{"compound": "Ba4Ag2O", "space_group": "P21/m", "method": "r2SCAN", "enthalpy of formation [eV/atom]": -0.91}
{"compound": "K16Bi7InCl40", "space_group": "No. 8", "method": "HSEsol", "enthalpy of formation [eV/atom]": -1.64}
{"compound": "Pt3P2S8", "space_group": "P-3m1", "method": "r2SCAN", "enthalpy of formation [eV/atom]": -0.39}
{"compound": "LaNi5Ge3", "space_group": "No. 63", "method": "r2SCAN", "enthalpy of formation [eV/atom]": -0.52}
{"compound": "minrecordite CaZn(CO3)2", "method": "r2SCAN+U", "enthalpy of formation [eV/atom]": -2.09}
{"compound": "V6Si5", "space_group": "Ibam", "method": "r2SCAN", "enthalpy of formation [eV/atom]": -0.57, "lab value": "formation enthalpy -542 kJ/mol (298 K, Knudsen effusion mass spectrometry)"}
{"compound": "L21 Fe2TiSi", "method": "r2SCAN+rVV10", "enthalpy of formation [eV/atom]": -0.55}
{"compound": "Mg4Pt2AlSi", "space_group": "No. 187", "method": "r2SCAN", "enthalpy of formation [eV/atom]": -0.72}
{"compound": "Sc2V4O9", "space_group": "No. 165", "method": "r2SCAN", "enthalpy of formation [eV/atom]": -3.01}
{"compound": "Pd32C", "space_group": "No. 221", "system": "no spin", "method": "r2SCAN", "enthalpy of formation [eV/atom]": 0.02}
{"compound": "Pd2Bi3Se", "space_group": "No. 164", "method": "r2SCAN+rVV10", "enthalpy of formation [eV/atom]": -0.23}
{"compound": "Zr2Zn3Al", "space_group": "No. 25", "method": "r2SCAN", "enthalpy of formation [eV/atom]": -0.43}